First-principles data

- reaction 1/2 [CoCl2]2(g) + 3 SiH3CH3(g) → CoSi2(s) + SiCl2(g) + 3 H2(g) + 3 CH4(g): ωB97M(2) with measured sublimation enthalpies and rev-vdW-DF2's formation energy of the solid (remark: the same calculation in ωB97M-V missed its lab check) ΔrH(298 K) -2.54 eV
- the reaction Ru(C6H6)(chd)(g) → Ru(s) + 2 C6H6(g) + H2(g), chd: 1,3-cyclohexadiene: ωB97M-V with measured sublimation enthalpies (remark: this method missed its lab check) ΔrH(298 K) -1.44 eV
- deposition of solid Mo from gaseous Mo(C6H6)2 and CH3OH by Mo(C6H6)2 + 9 CH3OH → Mo + 9 CO + 12 CH4, with all other species gaseous: CCSD(T) with measured sublimation enthalpies ΔrH(298 K) -4.37 eV
- reaction Ru(acac)3(g) + SiH3CH3(g) → RuSi(s) + 2 CH2CCCCH2(g) + 6 CO(g) + 19/2 H2(g), acac: acetylacetonate: ωB97M-V with measured sublimation enthalpies and rev-vdW-DF2's formation energy of the solid (remark: this method missed its lab check) ΔrH(298 K) 13.13 eV
- reaction 3 Ir(Me-amd)(CO)2(g) + 5 SiH3N(CH3)2(g) → Ir3Si5(s) + 3 CH3CHNCH3(g) + 5 CH3NCH2(g) + 3 HCN(g) + 6 CO(g) + 23/2 H2(g), Me-amd: N,N'-dimethylacetamidinate: CCSD(T) with measured sublimation enthalpies and rev-vdW-DF2's formation energy of the solid ΔrH(298 K) 7.12 eV
- reaction 1/2 [Cu(Me-amd)]2(g) + 3 Al(CH3)3(g) → CuAl2(s) + Al(Me-amd)(CH3)2(g) + 7 CH3(g), Me-amd: N,N'-dimethylacetamidinate: ωB97M(2) with measured sublimation enthalpies and rev-vdW-DF2's formation energy of the solid (remark: the same calculation in ωB97M-V missed its lab check) ΔrH(298 K) 10.14 eV
- reaction Rh(acac)3(g) + 7/2 CH3CH(CH3)OH(g) → Rh(s) + Hacac(g) + 7/2 CH3C(CH3)O(g) + 4 CH3CHO(g) + C2H4(g), Hacac: acetylacetone (enol), acac: acetylacetonate: ωB97M(2) with measured sublimation enthalpies (remark: the same calculation in ωB97M-V missed its lab check) ΔrH(298 K) 3.10 eV
- reaction 2 Ni(acac)2(g) + 8 Al(CH3)2Cl(g) → Ni2Al3(s) + 4 Al(acac)Cl2(g) + Al(CH3)3(g) + 13 CH3(g), acac: acetylacetonate: ωB97M(2) with measured sublimation enthalpies and rev-vdW-DF2's formation energy of the solid (remark: the same calculation in ωB97M-V missed its lab check) ΔrH(298 K) 11.87 eV
- reaction Mo((CH3)3CN)2(N(CH3)2)2(g) + 2 SiH3N(CH3)2(g) → MoSi2(s) + 2 CH3C(CH2)CH3(g) + 4 CH3NCH2(g) + 6 H2(g) + N2(g): ωB97M(2) with measured sublimation enthalpies and rev-vdW-DF2's formation energy of the solid (remark: the same calculation in ωB97M-V missed its lab check) ΔrH(298 K) 3.64 eV
- reaction 3 IrCp(CO)2(g) + 5/2 SiH2Cl2(g) → Ir3Si(s) + 3 CpH(g) + 3/2 SiCl2(g) + 6 CO(g) + 2 HCl(g): CCSD(T) with measured sublimation enthalpies and rev-vdW-DF2's formation energy of the solid ΔrH(298 K) 5.04 eV
- net ALD reaction Ni(PF3)4(g) + 2/3 Si3H8(g) → NiSi2(s) + 8/3 H2(g) + 4 PF3(g): CCSD(T) with measured sublimation enthalpies and rev-vdW-DF2's formation energy of the solid ΔrH(298 K) 0.08 eV
- reaction Ir(cod)Cp(g) + 35/2 H2(g) → Ir(s) + 13 CH4(g), cod: 1,5-cyclooctadiene: ωB97M-V with measured sublimation enthalpies (remark: this method missed its lab check) ΔrH(298 K) -12.94 eV
- reaction Ru(EtCp)2(g) + Al(CH3)3(g) → RuAl(s) + 17/7 cyclo[C(CHCH3)CHCHCHCH](g) + 53/14 H2(g): ωB97M-V with measured sublimation enthalpies and rev-vdW-DF2's formation energy of the solid (remark: this method missed its lab check) ΔrH(298 K) 2.92 eV
- the reaction TiF4(g) + 3 SiCl4(g) + 6 H2(g) → TiSi2(s) + SiF4(g) + 12 HCl(g): ωB97M-V with measured sublimation enthalpies and rev-vdW-DF2's formation energy of the solid (remark: this method missed its lab check) ΔrH(298 K) 7.12 eV
- reaction Pt(CH2CHCH2)2(g) + 2 SiH3Cl(g) → PtSi(s) + 2 CH3CHCH2(g) + SiCl2(g) + 2 H2(g): CCSD(T) with measured sublimation enthalpies and rev-vdW-DF2's formation energy of the solid ΔrH(298 K) -2.08 eV
- reaction 2 Al(CH3CH(CH2)CH3)3(g) + NiCp(NO)(g) → NiAl(s) + AlCp(g) + 6 CH3C(CH2)CH3(g) + 3 H2(g) + NO(g): ωB97M(2) with measured sublimation enthalpies and rev-vdW-DF2's formation energy of the solid (remark: the same calculation in ωB97M-V missed its lab check) ΔrH(298 K) 4.64 eV
- reaction 3/2 [RhCl(CO)2]2(g) + 11 SiH3Cl(g) → Rh3Si4(s) + 7 SiCl2(g) + 6 CO(g) + 33/2 H2(g): CCSD(T) with measured sublimation enthalpies and rev-vdW-DF2's formation energy of the solid ΔrH(298 K) 4.66 eV
- reaction 7 Al(CH3CH(CH2)CH3)3(g) + Ti(N(CH3)2)4(g) → Al3Ti(s) + 4 Al(CH3CH(CH2)CH3)2(N(CH3)2)(g) + 13/2 CH3CH(CH3)CH3(g) + 13/2 CH3C(CH2)CH3(g): CCSD(T) with measured sublimation enthalpies and rev-vdW-DF2's formation energy of the solid ΔrH(298 K) -1.43 eV
- reaction ScCp2Cl(g) + 2 [AlI3]2(g) + 7 H2(g) → Al3Sc(s) + AlCl(g) + 2 CpH(g) + 12 HI(g): ωB97M-V with measured sublimation enthalpies and rev-vdW-DF2's formation energy of the solid (remark: this method missed its lab check) ΔrH(298 K) 16.12 eV
- reaction Ir(acac)3(g) + Al(CH3)3(g) → IrAl(s) + 6 C2H4(g) + 6 CO(g) + 3 H2(g), acac: acetylacetonate: ωB97M(2) with measured sublimation enthalpies and rev-vdW-DF2's formation energy of the solid (remark: the same calculation in ωB97M-V missed its lab check) ΔrH(298 K) 7.11 eV
- reaction WCl5(gas) + 9/4 Si2H6(gas) ⟶ WSi2(solid) + 5/2 SiCl2(gas) + 27/4 H2(gas): ωB97M-V with measured sublimation enthalpies and rev-vdW-DF2's formation energy of the solid (remark: this method missed its lab check) ΔrH(298 K) -2.32 eV
- reaction NbCp(CO)4(g) + 16/3 SiH2Cl2(g) → NbSi2(s) + 10/3 SiHCl3(g) + 5/3 CH3CCH(g) + 4 CO(g) + 5/2 H2(g) + 2/3 HCl(g): CCSD(T) with measured sublimation enthalpies and rev-vdW-DF2's formation energy of the solid ΔrH(298 K) 2.41 eV
- the reaction 6 Al(CH3CH(CH2)CH3)3(g) + Ru(chd)(CO)3(g) → RuAl6(s) + C6H6(g) + 9 CH3CH(CH3)CH3(g) + 9 CH3C(CH2)CH3(g) + 3 CO(g) + H2(g), chd: 1,3-cyclohexadiene: ωB97M-V with measured sublimation enthalpies and rev-vdW-DF2's formation energy of the solid (remark: this method missed its lab check) ΔrH(298 K) -0.06 eV
- reaction CoCp(CO)2(g) + 2 SiHCl3(g) + 1/2 H2(g) → CoSi(s) + SiCl4(g) + CpH(g) + 2 CO(g) + 2 HCl(g): ωB97M(2) with measured sublimation enthalpies and rev-vdW-DF2's formation energy of the solid (remark: the same calculation in ωB97M-V missed its lab check) ΔrH(298 K) 3.22 eV
- reaction 2 PtCl2(CO)2(g) + 2 SiH2I2(g) → Pt2Si(s) + SiCl4(g) + 4 CO(g) + 2 H2(g) + 2 I2(g): CCSD(T) with measured sublimation enthalpies and rev-vdW-DF2's formation energy of the solid ΔrH(298 K) -2.08 eV
- reaction Ta((CH3)3CN)(N(CH3)2)3(g) + 2 SiH4(g) → TaSi2(s) + CH3C(CH2)CH3(g) + 2 CH3NCH2(g) + 2 HCN(g) + 15/2 H2(g): CCSD(T) with measured sublimation enthalpies and rev-vdW-DF2's formation energy of the solid ΔrH(298 K) 4.95 eV
- reaction 2 Al(CH3CH(CH2)CH3)3(g) + Ni(Me-amd)2(g) → Ni(s) + 2 Al(CH3CH(CH2)CH3)2(Me-amd)(g) + 2 CH3C(CH2)CH3(g) + H2(g), Me-amd: N,N'-dimethylacetamidinate: ωB97M-V with measured sublimation enthalpies (remark: this method missed its lab check) ΔrH(298 K) -3.03 eV
- reaction Ru(dmbd)(CO)3(g) + 2 [Al(CH3)2Cl]2(g) → RuAl2(s) + 2 Al(CH3)Cl2(g) + dmbd(g) + 3 CO(g) + 6 CH3(g), dmbd: 2,3-dimethylbutadiene: ωB97M(2) with measured sublimation enthalpies and rev-vdW-DF2's formation energy of the solid (remark: the same calculation in ωB97M-V missed its lab check) ΔrH(298 K) 13.85 eV